Simulation summary

## B1 lead selenide, (110) surface, 4.3 Å film
revPBE results
ionization potential: 4.5 eV